DFT results

crystal & space group & case & theory & ΔE_sub [eV] \\
\hline
FeNiB & Amm2, no. 38 & Pd_Ni defect (site 2 of 3), sublattice concentration 1/8 & PBE & 0.74 \\